Relaxed structures from a DFT study of a Si dangling bond (backed by two Si and one Ge) near the interface of SiO2 on Si0.75Ge0.25(110) strained to Si

They can include metastable forms and reference structures, such as a clean host or a free molecule. Learned potentials proposed many of the starting structures, and made any amorphous part.

A reaction's end (Ge24H7O74Si128, net moment 1 μB), relaxed in r2SCAN:
233
Lattice="10.8886 0 0 0 11.5491 0 -0.1192 0.8476 31.2664" pbc="T T T"
Si 1.516 4.108 0.53
Si 1.466 0.312 0.609
Si 7.93 2.159 0.626
Si 7.972 6.102 0.619
Si 1.446 7.927 0.647
Si 2.847 6.074 0.719
Si 2.727 9.891 0.708
Si 6.638 0.2 0.847
Si 2.872 2.18 0.786
Si 6.717 8.069 0.845
Si 8.106 9.942 0.809
Si 6.731 4.15 0.966
Si 9.486 2.214 2.446
Si 0.021 4.123 2.431
Si 0.002 0.317 2.502
Si 9.486 6.021 2.466
Ge 0.015 7.949 2.576
Si 9.552 9.932 2.626
Si 4.027 6.067 2.737
Si 3.99 9.914 2.695
Si 5.36 0.25 2.779
Si 4.05 2.177 2.781
Ge 5.403 8.007 2.8
Ge 5.395 4.132 2.888
Si 1.232 0.281 4.537
Si 8.173 2.194 4.469
Si 1.277 4.171 4.478
Si 8.207 6.052 4.512
Si 6.792 0.296 4.617
Ge 2.608 2.209 4.638
Si 2.662 6.052 4.625
Si 1.298 7.946 4.624
Ge 2.639 9.91 4.637
Ge 8.189 9.908 4.608
Si 6.878 4.131 4.71
Si 6.831 7.95 4.684
Si 10.857 0.248 6.514
Ge 9.474 2.177 6.494
Ge -0.012 4.158 6.499
Si 4.085 6.044 6.516
Si 9.498 6.093 6.478
Si 5.461 0.26 6.562
Ge 4.077 2.214 6.592
Si 5.475 4.146 6.587
Si -0.025 7.984 6.558
Si 5.433 7.977 6.576
Si 4.081 9.904 6.564
Si 9.515 9.896 6.586
Ge 8.125 6.062 8.436
Ge 1.345 0.275 8.478
Si 6.794 0.273 8.494
Si 2.704 2.224 8.538
Si 8.132 2.194 8.484
Si 1.335 4.106 8.486
Si 6.78 4.103 8.516
Ge 2.715 6.05 8.482
Si 1.342 8.002 8.481
Si 6.755 8.012 8.527
Si 2.739 9.881 8.503
Si 8.148 9.904 8.502
Si 9.493 2.19 10.402
Si -0.006 4.086 10.416
Si 4.079 6.089 10.439
Ge 9.55 6.064 10.411
Si 0.022 8.022 10.44
Si 9.52 9.905 10.42
Si -0.029 11.826 10.445
Ge 5.41 11.82 10.449
Si 4.014 2.204 10.47
Ge 5.418 4.127 10.474
Si 5.432 7.99 10.481
Si 4.04 9.868 10.471
Si 8.139 2.195 12.331
Si 2.682 2.191 12.401
Si 1.322 4.107 12.36
Si 6.789 4.099 12.424
Ge 2.679 6.069 12.361
Ge 8.141 6.058 12.397
Si 1.311 8.024 12.414
Si 6.749 7.996 12.437
Si 2.711 9.903 12.421
Ge 8.166 9.902 12.392
Si 1.348 11.809 12.365
Si 6.78 11.839 12.406
Si 4.06 2.177 14.313
Ge 9.525 2.221 14.265
Si 5.431 4.077 14.341
Si 0.014 4.156 14.307
Ge 4.105 6.07 14.338
Si 9.535 6.067 14.32
Si 5.423 11.83 14.329
Si -0.024 7.986 14.361
Si 5.43 8.039 14.395
Si 4.036 9.924 14.391
Si 9.49 9.87 14.38
Ge 0.022 11.784 14.357
Si 1.461 4.103 16.165
Ge 8.084 6.058 16.213
Si 2.781 2.172 16.272
Ge 8.204 2.197 16.284
Si 6.745 4.095 16.277
Si 2.732 6.039 16.273
Si 8.084 9.913 16.268
Si 6.759 11.831 16.262
Si 1.357 11.853 16.347
Ge 1.311 7.977 16.37
Si 6.698 8.023 16.39
Si 2.715 9.927 16.38
Si 0.193 4.198 18.081
Si 9.523 5.945 18.07
Si 4.114 2.185 18.224
Si 9.67 2.329 18.19
Si 5.445 4.114 18.245
Si 4.036 5.995 18.212
Si 9.415 9.973 18.178
Si 5.454 11.802 18.218
Si 10.672 7.979 18.261
Si -0.03 11.816 18.271
Si 5.293 7.95 18.362
Si 4.006 9.977 18.382
H 3.195 2.172 19.403
O 8.634 2.755 19.406
O 8.61 5.51 19.383
O 1.046 4.344 19.505
O 6.435 11.741 19.546
O 6.388 4.114 19.61
O 3.106 6.001 19.574
O 8.528 10.106 19.572
O 0.855 11.587 19.646
O 6.11 7.684 19.796
O 3.13 10.27 19.766
Si 7.967 4.131 19.948
Si 1.915 5.349 20.438
Si 0.284 7.932 20.541
Si 7.428 10.868 20.469
Si 1.78 10.65 20.589
O 1.015 6.556 21.029
O 1.083 9.26 21.029
H 9.851 7.968 21.197
Si 6.114 8.201 21.32
O 6.651 9.727 21.32
O 8.264 4.129 21.514
O 8.092 11.901 21.522
O 2.516 4.524 21.682
O 4.632 8.224 21.997
O 1.989 11.47 21.96
O 6.988 7.223 22.297
O 3.13 2.114 22.6
O 4.975 4.006 22.593
Si 3.379 3.706 22.742
Si 7.715 0.848 23.011
O 6.619 2.027 23.023
Si 8.743 4.61 22.955
O 9.198 6.173 23.021
Si 2.111 0.992 23.158
O 9.996 3.738 23.457
Si 8.106 7.285 23.481
O 0.735 1.704 23.637
Si 6.105 3.432 23.616
Si 4.453 8.346 23.6
O 8.425 8.877 23.664
O 9.053 1.293 23.773
O 7.037 11.183 23.804
O 7.397 4.382 23.853
O 3.202 9.277 23.979
Si 10.236 2.304 24.173
O 4.144 6.872 24.223
O 5.819 8.945 24.249
O 2.949 4.071 24.274
Si 7.234 9.723 24.413
O 2.7 11.786 24.472
H 0.383 9.215 24.695
O 0.782 10.077 24.82
O 7.821 6.858 25.043
Si 2.381 10.272 24.957
O 5.359 3.293 25.061
Si 3.906 3.813 25.562
Si 3.611 6.707 25.746
O 10.146 2.546 25.784
O 2.007 6.979 25.819
O 7.587 9.919 25.981
O 10.291 7.162 26.112
O 9.078 4.892 26.338
O 3.995 5.245 26.327
Si 8.811 6.485 26.271
O 3.276 2.684 26.518
O 2.848 10.033 26.499
H 6.67 12.259 26.495
O 4.356 7.85 26.606
Si 9.473 3.445 26.946
Si 0.812 7.032 26.903
Si 6.764 10.89 26.999
O 5.297 10.281 27.202
Si 4.05 9.29 27.276
O 8.129 2.807 27.607
O 8.135 7.052 27.624
O 1.358 1.307 27.762
O 0.915 5.732 27.834
Si 2.642 2.262 27.925
O 1.014 8.284 27.893
O 10.478 3.588 28.214
O 7.468 10.876 28.456
O 9.855 12.029 28.533
O 2.188 3.607 28.718
O 9.679 9.424 28.697
O 3.718 1.426 28.82
Si 0.81 4.46 28.803
O 7.288 4.961 28.857
O 3.819 8.923 28.851
Si 0.531 12.123 28.94
Si 7.43 3.366 28.956
Si 7.409 6.557 28.967
Si 0.354 9.18 29.045
O 5.92 2.791 29.055
O 5.92 7.21 29.086
O 1.107 10.615 29.1
Si 8.932 10.81 29.087
Si 4.785 8.091 29.839
Si 4.81 1.961 29.869
O 8.281 2.973 30.287
O 0.585 4.9 30.342
O 8.305 6.937 30.274
O 0.666 1.333 30.366
O 0.476 8.52 30.514
O 3.865 7.01 30.693
O 8.88 10.906 30.693
O 5.522 0.843 30.773
H 4.789 5.844 30.834
H 3.529 10.759 30.817
O 4.014 3.004 30.877
H 4.781 4.188 30.901
O 5.525 9.092 30.852
O 5.386 5.028 30.954

A reaction's end (Ge24H7O74Si128, net moment 1 μB), relaxed in r2SCAN:
233
Lattice="10.8886 0 0 0 11.5491 0 -0.1192 0.8476 31.2664" pbc="T T T"
Si 1.406 4.067 0.517
Si 1.484 0.277 0.615
Si 7.922 2.18 0.633
Si 2.977 5.922 0.614
Si 7.987 6.08 0.648
Si 1.501 7.837 0.691
Si 2.743 9.844 0.716
Si 6.639 0.22 0.846
Si 2.853 2.192 0.754
H 3.73 4.575 0.814
Si 8.073 9.931 0.813
Si 6.702 4.162 0.914
Si 6.724 8.03 0.861
Si 0.011 0.297 2.515
Si 9.483 2.185 2.463
Si 10.872 4.114 2.48
Si 9.499 6.035 2.485
Ge 0.035 7.942 2.59
Si 9.55 9.919 2.621
Si 4.002 9.937 2.702
Si 5.347 0.29 2.774
Si 4.03 2.222 2.771
Si 4.058 6.117 2.753
Ge 5.426 8.044 2.823
Ge 5.4 4.163 2.872
Si 8.164 2.188 4.481
Si 1.289 4.167 4.491
Si 8.2 6.05 4.51
Si 1.241 0.275 4.551
Si 6.779 0.296 4.619
Ge 2.614 2.205 4.643
Si 2.663 6.065 4.616
Si 1.301 7.96 4.633
Ge 2.654 9.912 4.644
Ge 8.195 9.916 4.607
Si 6.87 4.126 4.696
Si 6.839 7.96 4.701
Si 10.858 0.254 6.521
Ge 9.473 2.176 6.49
Ge -0.017 4.16 6.499
Si 4.082 6.047 6.516
Si 9.5 6.097 6.477
Si 5.457 0.263 6.567
Ge 4.076 2.214 6.592
Si 5.472 4.148 6.578
Si 5.433 7.978 6.585
Si 10.859 7.994 6.566
Si 4.082 9.906 6.575
Si 9.512 9.905 6.592
Ge 8.124 6.068 8.434
Ge 1.348 0.275 8.482
Si 6.789 0.275 8.497
Si 2.703 2.228 8.536
Si 8.127 2.197 8.476
Si 1.334 4.113 8.487
Si 6.774 4.108 8.512
Ge 2.716 6.056 8.484
Si 1.336 8.002 8.49
Si 6.749 8.011 8.537
Si 2.737 9.88 8.511
Si 8.142 9.907 8.506
Si 9.488 2.193 10.402
Si -0.014 4.092 10.417
Si 4.074 6.091 10.441
Ge 9.542 6.068 10.411
Si 0.015 8.025 10.443
Si 9.511 9.907 10.421
Si -0.036 11.826 10.445
Si 4.01 2.209 10.472
Ge 5.415 4.131 10.474
Si 5.428 7.993 10.488
Si 4.035 9.869 10.478
Ge 5.403 11.823 10.452
Si 8.13 2.198 12.331
Si 2.676 2.194 12.402
Si 1.316 4.107 12.361
Si 6.78 4.1 12.426
Ge 2.673 6.07 12.362
Ge 8.133 6.058 12.397
Si 1.305 8.026 12.418
Si 6.743 7.997 12.443
Si 2.705 9.906 12.426
Ge 8.159 9.905 12.393
Si 1.342 11.811 12.366
Si 6.773 11.841 12.408
Si 4.052 2.178 14.312
Ge 9.516 2.223 14.262
Si 5.422 4.079 14.342
Si 0.005 4.157 14.308
Ge 4.095 6.072 14.341
Si 9.526 6.068 14.323
Si 5.415 11.832 14.329
Si -0.033 7.986 14.364
Si 5.423 8.037 14.4
Si 4.029 9.925 14.396
Si 9.482 9.872 14.381
Ge 0.012 11.787 14.353
Si 1.449 4.104 16.17
Ge 8.078 6.057 16.217
Si 2.771 2.173 16.269
Ge 8.198 2.201 16.282
Si 6.734 4.096 16.279
Si 2.72 6.04 16.272
Si 8.075 9.915 16.267
Si 6.752 11.834 16.261
Si 1.348 11.853 16.34
Ge 1.298 7.977 16.373
Si 6.692 8.023 16.391
Si 2.704 9.926 16.381
Si 0.189 4.201 18.096
Si 9.513 5.943 18.081
Si 4.103 2.182 18.222
Si 9.662 2.333 18.194
Si 5.429 4.112 18.244
Si 4.026 5.998 18.21
Si 9.405 9.977 18.176
Si 5.443 11.8 18.213
Si 10.658 7.982 18.264
Si -0.039 11.818 18.265
Si 5.29 7.947 18.363
Si 3.999 9.973 18.38
H 3.178 2.169 19.396
O 8.616 2.754 19.4
O 8.596 5.504 19.387
O 1.049 4.346 19.515
O 6.422 11.735 19.537
O 6.372 4.112 19.605
O 3.091 6.015 19.566
O 8.523 10.116 19.567
O 0.856 11.59 19.628
O 6.112 7.673 19.787
O 3.124 10.266 19.759
Si 7.949 4.127 19.954
Si 1.911 5.362 20.448
Si 0.271 7.942 20.545
Si 7.415 10.867 20.468
Si 1.776 10.657 20.584
O 1.002 6.566 21.025
O 1.071 9.271 21.021
H 9.834 7.978 21.192
Si 6.121 8.183 21.318
O 6.645 9.715 21.305
O 8.232 4.114 21.518
O 8.065 11.91 21.515
O 2.526 4.56 21.695
O 1.99 11.488 21.941
O 4.641 8.2 21.993
O 7.007 7.202 22.277
O 3.105 2.142 22.579
O 4.972 4.009 22.614
Si 3.374 3.725 22.76
Si 7.697 0.838 23.016
O 6.601 2.016 23.049
Si 8.73 4.592 22.959
O 9.203 6.148 23.005
Si 2.105 1.007 23.145
O 9.983 3.713 23.438
Si 8.125 7.272 23.468
O 0.722 1.694 23.633
Si 6.093 3.425 23.644
Si 4.473 8.338 23.6
O 8.452 8.866 23.611
O 9.045 1.269 23.764
O 7.027 11.157 23.788
O 7.392 4.369 23.869
O 3.248 9.305 23.966
Si 10.219 2.287 24.17
O 4.134 6.874 24.226
O 5.863 8.901 24.228
O 2.942 4.076 24.292
Si 7.268 9.697 24.387
O 2.717 11.807 24.446
H 0.395 9.23 24.778
O 0.809 10.095 24.762
Si 2.404 10.294 24.935
O 7.853 6.87 25.036
O 5.34 3.285 25.084
Si 3.894 3.826 25.59
O 10.112 2.535 25.774
Si 3.626 6.728 25.763
O 2.02 6.973 25.85
O 7.676 9.891 25.94
O 10.312 7.171 26.122
O 9.083 4.899 26.328
O 4.015 5.264 26.338
Si 8.826 6.499 26.283
H 6.908 0.724 26.496
O 2.851 10.063 26.478
O 3.236 2.718 26.552
O 4.37 7.897 26.583
Si 9.44 3.441 26.935
Si 0.823 7.028 26.931
Si 6.857 10.884 26.944
O 5.334 10.384 26.964
Si 4.117 9.372 27.21
O 8.106 2.798 27.605
O 8.167 7.082 27.632
O 1.351 1.287 27.799
O 0.884 5.725 27.861
O 1.048 8.272 27.926
Si 2.619 2.269 27.962
O 10.453 3.56 28.195
O 7.474 10.757 28.439
O 9.851 11.966 28.537
O 7.313 4.984 28.746
O 3.711 1.457 28.849
O 2.137 3.599 28.765
Si 0.755 4.444 28.811
O 3.975 9.115 28.795
O 9.707 9.364 28.769
Si 7.407 3.401 28.944
Si 7.38 6.573 28.95
O 5.922 7.282 28.989
Si 0.521 12.087 28.965
O 5.899 2.832 29.054
Si 0.389 9.142 29.098
Si 8.929 10.747 29.1
O 1.117 10.589 29.154
Si 4.768 8.101 29.785
Si 4.79 2.033 29.9
O 8.257 3.025 30.289
O 8.258 6.916 30.288
O 0.63 1.295 30.399
O 0.455 4.859 30.351
O 3.62 7.186 30.466
O 0.526 8.465 30.561
H 4.896 4.596 30.724
O 8.849 10.896 30.702
O 5.513 0.898 30.786
H 3.563 10.726 30.841
O 3.985 3.052 30.893
O 5.617 5.231 30.861
O 5.51 8.997 30.905

A reaction's end (Ge24H7O74Si128, net moment 1 μB), relaxed in r2SCAN:
233
Lattice="10.8886 0 0 0 11.5491 0 -0.1192 0.8476 31.2664" pbc="T T T"
Si 1.516 4.14 0.523
Si 1.504 0.326 0.588
Si 7.948 2.163 0.624
Si 7.972 6.082 0.63
Si 2.898 2.225 0.734
Si 2.886 6.074 0.712
Si 1.462 7.913 0.672
Si 2.735 9.887 0.704
Si 6.739 8.062 0.832
Si 8.105 9.953 0.81
Si 6.638 0.217 0.859
Si 6.732 4.132 0.887
Si 0.031 4.136 2.445
Si 0.034 0.32 2.498
Si 9.51 2.212 2.45
Si 9.498 6.033 2.47
Ge 0.022 7.96 2.589
Si 9.566 9.946 2.624
Si 4.03 6.062 2.743
Si 4.003 9.914 2.689
Si 5.356 0.263 2.789
Si 4.028 2.183 2.769
Ge 5.387 4.124 2.799
Ge 5.408 8.001 2.78
Si 1.252 0.281 4.542
Si 8.169 2.206 4.459
Si 1.288 4.17 4.489
Si 8.2 6.05 4.492
Si 6.791 0.304 4.623
Ge 2.62 2.212 4.645
Si 2.67 6.057 4.627
Si 1.307 7.957 4.623
Ge 2.659 9.911 4.635
Ge 8.193 9.919 4.597
Si 6.855 4.135 4.654
Si 6.832 7.96 4.663
Si 10.856 0.255 6.505
Ge 9.469 2.18 6.478
Ge -0.017 4.16 6.494
Si 4.088 6.052 6.518
Si 9.497 6.096 6.465
Si 5.464 0.27 6.565
Ge 4.081 2.219 6.592
Si 5.476 4.153 6.558
Si -0.026 7.99 6.555
Si 5.442 7.983 6.566
Si 4.089 9.909 6.564
Si 9.514 9.902 6.58
Ge 8.128 6.072 8.426
Ge 1.347 0.278 8.47
Si 6.794 0.277 8.495
Si 2.705 2.231 8.532
Si 8.131 2.2 8.469
Si 1.338 4.117 8.48
Si 6.78 4.112 8.496
Ge 2.721 6.06 8.482
Si 1.34 8.005 8.481
Si 6.753 8.016 8.523
Si 2.741 9.884 8.501
Si 8.149 9.909 8.498
Si 9.493 2.197 10.396
Si -0.009 4.096 10.411
Si 4.08 6.095 10.438
Ge 9.546 6.072 10.403
Si 0.02 8.029 10.437
Si 9.517 9.91 10.416
Si -0.03 11.829 10.439
Ge 5.408 11.825 10.449
Si 4.014 2.212 10.468
Ge 5.421 4.134 10.462
Si 5.433 7.997 10.478
Si 4.038 9.873 10.471
Si 8.137 2.201 12.326
Si 2.681 2.197 12.398
Si 1.321 4.111 12.354
Si 6.786 4.104 12.417
Ge 2.68 6.074 12.361
Ge 8.139 6.063 12.39
Si 1.311 8.029 12.413
Si 6.747 8.002 12.436
Si 2.71 9.91 12.422
Ge 8.166 9.909 12.389
Si 1.346 11.815 12.362
Si 6.779 11.844 12.405
Si 4.059 2.181 14.308
Ge 9.522 2.226 14.261
Si 5.428 4.082 14.335
Si 0.011 4.161 14.301
Ge 4.103 6.075 14.34
Si 9.531 6.073 14.317
Si 5.422 11.835 14.327
Si -0.025 7.99 14.361
Si 5.429 8.042 14.396
Si 4.034 9.929 14.394
Si 9.489 9.875 14.378
Ge 0.019 11.791 14.354
Si 1.459 4.108 16.158
Ge 8.078 6.062 16.209
Si 2.782 2.177 16.267
Ge 8.202 2.202 16.281
Si 6.74 4.099 16.274
Si 2.732 6.043 16.275
Si 8.082 9.918 16.265
Si 6.757 11.836 16.26
Si 1.358 11.858 16.343
Ge 1.311 7.982 16.37
Si 6.693 8.028 16.392
Si 2.716 9.933 16.386
Si 0.188 4.201 18.073
Si 9.516 5.946 18.066
Si 4.115 2.188 18.223
Si 9.666 2.333 18.191
Si 5.442 4.118 18.245
Si 4.034 5.999 18.218
Si 9.42 9.979 18.17
Si 5.46 11.808 18.223
Si 10.667 7.98 18.255
Si -0.028 11.821 18.271
Si 5.291 7.956 18.371
Si 4.006 9.986 18.393
H 3.188 2.176 19.395
O 8.634 2.761 19.408
O 8.607 5.512 19.379
O 1.046 4.344 19.491
O 6.453 11.754 19.539
O 6.388 4.115 19.604
O 3.101 5.998 19.576
O 8.541 10.118 19.563
O 0.854 11.592 19.644
O 6.117 7.691 19.796
O 3.128 10.287 19.769
Si 7.965 4.136 19.955
Si 1.906 5.345 20.438
Si 0.274 7.93 20.538
Si 7.446 10.881 20.466
Si 1.773 10.653 20.597
O 1.001 6.551 21.018
O 1.08 9.255 21.011
H 9.838 7.968 21.188
Si 6.113 8.22 21.32
O 6.67 9.738 21.307
O 8.253 4.138 21.519
O 8.114 11.909 21.519
O 2.494 4.514 21.679
O 4.62 8.286 21.964
O 1.964 11.458 21.975
O 6.962 7.235 22.31
O 3.108 2.098 22.578
O 4.944 3.999 22.592
Si 3.35 3.688 22.743
Si 7.714 0.857 23.005
O 6.617 2.033 22.979
Si 8.708 4.613 22.973
O 9.163 6.176 23.029
Si 2.087 0.991 23.167
O 9.961 3.744 23.477
Si 8.084 7.296 23.497
O 0.71 1.716 23.621
Si 6.073 3.411 23.61
Si 4.431 8.399 23.569
O 8.407 8.889 23.66
O 9.035 1.301 23.794
O 7.023 11.195 23.788
O 7.351 4.382 23.855
O 3.191 9.336 23.959
Si 10.222 2.311 24.189
O 4.1 6.921 24.154
O 5.805 8.967 24.228
O 2.908 4.03 24.273
Si 7.219 9.74 24.409
O 2.665 11.809 24.498
O 0.771 10.091 24.845
H 0.358 9.225 24.865
O 5.311 3.207 25.038
Si 2.369 10.287 24.983
O 7.822 6.882 25.066
Si 3.887 3.799 25.555
Si 3.631 6.732 25.695
O 10.156 2.545 25.801
O 2.03 6.982 25.834
O 7.576 9.934 25.974
O 10.318 7.133 26.114
O 4.088 5.271 26.195
O 9.057 4.878 26.296
Si 8.828 6.477 26.275
H 6.684 0.725 26.512
O 2.85 10 26.511
O 3.219 2.772 26.587
O 4.402 7.857 26.556
Si 9.454 3.45 26.946
Si 0.836 6.99 26.921
Si 6.763 10.902 27.007
O 5.291 10.3 27.194
Si 4.075 9.271 27.278
O 8.116 2.806 27.604
O 8.189 7.017 27.654
O 1.403 1.237 27.769
O 0.951 5.663 27.807
O 1.004 8.223 27.94
Si 2.629 2.269 27.991
O 10.398 3.63 28.248
H 4.867 5.419 28.315
O 7.476 10.86 28.458
O 9.875 11.992 28.516
O 9.674 9.393 28.727
Si 0.758 4.455 28.846
O 4.15 4.993 28.789
O 3.867 8.866 28.839
O 3.745 1.485 28.87
O 2.028 3.48 28.869
O 7.308 4.95 28.92
Si 0.549 12.076 28.938
Si 7.478 3.348 28.993
Si 7.468 6.547 29.01
O 6.002 2.737 29.105
O 5.981 7.199 29.1
Si 0.348 9.138 29.079
O 1.114 10.565 29.117
Si 8.938 10.793 29.09
H 4.421 5.016 29.712
Si 4.815 2.055 29.935
Si 4.815 8.042 29.866
O 8.363 2.959 30.309
O 8.372 6.939 30.306
O 0.645 1.278 30.375
O 0.527 4.97 30.367
O 0.461 8.505 30.56
O 8.88 10.917 30.697
O 5.476 0.884 30.837
O 3.895 7.054 30.765
O 5.582 9.095 30.823
H 3.554 10.721 30.826
O 4.053 3.094 30.928

A reaction's end (Ge24H7O74Si128, net moment 1 μB), relaxed in r2SCAN:
233
Lattice="10.8886 0 0 0 11.5491 0 -0.1192 0.8476 31.2664" pbc="T T T"
Si 1.523 4.111 0.529
Si 1.478 0.308 0.611
Si 7.947 2.11 0.616
Si 7.927 6.048 0.649
Si 2.867 6.071 0.664
Si 1.433 7.901 0.689
Si 2.714 9.871 0.719
Si 6.632 0.192 0.839
Si 2.885 2.184 0.767
H 6.313 6.19 0.816
Si 6.731 8.086 0.836
Si 8.103 9.961 0.801
Si 6.722 4.054 0.903
Si 9.5 2.188 2.45
Si 0.019 4.114 2.443
Si 0.014 0.3 2.517
Si 9.489 6.023 2.512
Ge -0.005 7.958 2.598
Si 9.537 9.936 2.632
Si 4.072 6.049 2.678
Si 3.991 9.915 2.699
Si 5.359 0.251 2.777
Si 4.052 2.181 2.78
Ge 5.41 8.017 2.79
Ge 5.427 4.108 2.857
Si 8.172 2.189 4.469
Si 1.292 4.161 4.475
Si 8.194 6.04 4.525
Si 1.248 0.268 4.55
Si 6.787 0.293 4.62
Ge 2.618 2.198 4.64
Si 2.689 6.045 4.57
Si 1.311 7.94 4.614
Ge 2.653 9.901 4.645
Ge 8.184 9.909 4.61
Si 6.867 4.116 4.703
Si 6.826 7.953 4.676
Si 10.859 0.244 6.516
Ge 9.477 2.169 6.483
Ge -0.01 4.151 6.488
Si 4.082 6.041 6.495
Si 9.503 6.087 6.481
Si 5.461 0.259 6.564
Ge 4.077 2.207 6.593
Si 5.471 4.142 6.582
Si -0.017 7.978 6.554
Si 5.436 7.969 6.574
Si 4.088 9.899 6.571
Si 9.519 9.889 6.583
Ge 8.129 6.061 8.437
Ge 1.349 0.266 8.478
Si 6.797 0.267 8.492
Si 2.704 2.22 8.534
Si 8.132 2.192 8.471
Si 1.338 4.108 8.48
Si 6.778 4.102 8.512
Ge 2.721 6.05 8.469
Si 1.342 7.996 8.484
Si 6.753 8.004 8.527
Si 2.743 9.874 8.507
Si 8.15 9.897 8.499
Si 9.493 2.189 10.398
Si -0.008 4.087 10.412
Si 4.079 6.086 10.43
Ge 9.547 6.063 10.411
Si 0.021 8.02 10.439
Si 9.516 9.9 10.418
Si -0.032 11.82 10.443
Ge 5.411 11.816 10.448
Si 4.015 2.202 10.469
Ge 5.419 4.125 10.473
Si 5.434 7.987 10.482
Si 4.04 9.864 10.475
Si 8.137 2.194 12.327
Si 2.682 2.189 12.4
Si 1.322 4.103 12.356
Si 6.786 4.096 12.425
Ge 2.68 6.066 12.354
Ge 8.139 6.055 12.397
Si 1.312 8.022 12.414
Si 6.747 7.993 12.44
Si 2.712 9.902 12.423
Ge 8.165 9.9 12.392
Si 1.347 11.807 12.364
Si 6.779 11.837 12.406
Si 4.059 2.175 14.31
Ge 9.523 2.22 14.26
Si 5.428 4.076 14.341
Si 0.012 4.155 14.303
Ge 4.102 6.069 14.336
Si 9.533 6.065 14.321
Si 5.422 11.829 14.328
Si -0.026 7.983 14.363
Si 5.429 8.035 14.399
Si 4.035 9.923 14.395
Si 9.488 9.868 14.382
Ge 0.018 11.784 14.353
Si 1.458 4.103 16.165
Ge 8.083 6.056 16.213
Si 2.779 2.172 16.268
Ge 8.204 2.199 16.28
Si 6.74 4.095 16.279
Si 2.729 6.039 16.27
Si 8.081 9.913 16.269
Si 6.758 11.832 16.261
Si 1.355 11.852 16.341
Ge 1.307 7.977 16.373
Si 6.697 8.022 16.393
Si 2.713 9.926 16.382
Si 0.193 4.201 18.086
Si 9.519 5.945 18.074
Si 4.111 2.183 18.222
Si 9.668 2.333 18.192
Si 5.439 4.113 18.248
Si 4.034 5.998 18.21
Si 9.411 9.978 18.18
Si 5.454 11.802 18.218
Si 10.665 7.982 18.263
Si -0.032 11.818 18.267
Si 5.296 7.949 18.369
Si 4.008 9.976 18.383
H 3.186 2.169 19.396
O 8.626 2.756 19.4
O 8.602 5.508 19.38
O 1.051 4.345 19.505
O 6.435 11.743 19.541
O 6.382 4.112 19.609
O 3.094 6.014 19.562
O 8.532 10.121 19.574
O 0.861 11.59 19.632
O 6.111 7.682 19.799
O 3.131 10.271 19.761
Si 7.96 4.131 19.953
Si 1.914 5.357 20.441
Si 0.278 7.939 20.544
Si 7.426 10.876 20.475
Si 1.782 10.656 20.587
O 1.006 6.56 21.024
O 1.081 9.267 21.02
H 9.842 7.977 21.194
Si 6.12 8.197 21.328
O 6.653 9.726 21.312
O 8.256 4.127 21.516
O 8.079 11.915 21.525
O 2.527 4.544 21.682
O 1.992 11.482 21.948
O 4.638 8.222 22
O 7.001 7.218 22.293
O 3.118 2.131 22.583
O 4.975 4.01 22.601
Si 3.378 3.718 22.749
Si 7.707 0.849 23.024
O 6.61 2.026 23.046
Si 8.739 4.608 22.96
O 9.202 6.167 23.016
Si 2.108 1.005 23.15
O 9.99 3.731 23.45
Si 8.117 7.282 23.486
O 0.726 1.704 23.625
Si 6.098 3.436 23.634
Si 4.462 8.35 23.607
O 8.44 8.875 23.648
O 9.048 1.29 23.782
O 7.033 11.171 23.797
O 7.394 4.384 23.858
O 3.231 9.308 23.977
Si 10.232 2.303 24.177
O 4.124 6.881 24.223
O 5.846 8.922 24.241
O 2.942 4.076 24.278
Si 7.252 9.713 24.41
O 2.706 11.807 24.46
H 0.381 9.234 24.778
O 0.794 10.1 24.78
O 7.838 6.864 25.048
Si 2.39 10.294 24.951
O 5.347 3.307 25.075
Si 3.893 3.83 25.577
O 10.152 2.552 25.784
Si 3.604 6.732 25.755
O 2 6.995 25.838
O 7.63 9.915 25.969
O 10.289 7.177 26.147
O 9.084 4.896 26.34
O 3.987 5.266 26.33
Si 8.809 6.492 26.297
H 6.791 0.733 26.487
O 3.255 2.704 26.53
O 2.836 10.059 26.495
O 4.353 7.893 26.582
Si 9.469 3.446 26.95
Si 0.813 7.038 26.933
Si 6.804 10.904 26.972
O 5.305 10.353 27.069
Si 4.077 9.344 27.248
O 8.135 2.782 27.599
O 8.123 7.055 27.642
O 1.353 1.301 27.78
Si 2.635 2.263 27.941
O 0.913 5.729 27.85
O 1.028 8.28 27.934
O 10.472 3.586 28.22
O 7.463 10.84 28.452
O 9.852 12.012 28.53
O 2.173 3.599 28.741
O 9.683 9.408 28.719
O 3.717 1.429 28.823
Si 0.8 4.457 28.816
O 7.303 4.94 28.774
O 3.894 9.031 28.824
Si 7.422 3.354 28.941
Si 7.323 6.533 28.945
O 5.92 2.767 29.042
O 5.85 7.204 28.979
Si 0.523 12.116 28.954
Si 0.357 9.174 29.081
O 1.103 10.612 29.137
Si 8.927 10.794 29.087
Si 4.758 8.07 29.81
Si 4.797 1.982 29.883
O 8.282 2.963 30.274
O 8.158 6.926 30.294
O 0.643 1.327 30.386
O 0.563 4.891 30.359
O 3.684 7.138 30.586
O 0.457 8.521 30.556
O 8.882 10.918 30.694
O 5.506 0.85 30.783
H 4.877 4.443 30.775
O 5.579 9.035 30.823
H 3.535 10.71 30.842
O 3.989 2.999 30.878
O 5.569 5.112 30.904
